## C10H8N2S2 (#14)
r2SCAN + spin-orbit coupling results
valence-band spin splitting: 0.00 meV
valence-band spin-splitting coefficient α: 0.00 eV Å
spin splitting ΔCB: 0.00 meV
conduction-band spin-splitting coefficient α: 0.00 eV Å

## Mo2Pd3Pt4 (#12)
r2SCAN results
Mo 4d partial density of states at the Fermi level per eV per Mo atom: 1.12
Pd 4d partial density of states at the Fermi level per eV per Pd atom: 0.31
Pt 5d partial density of states at the Fermi level per eV per Pt atom: 0.35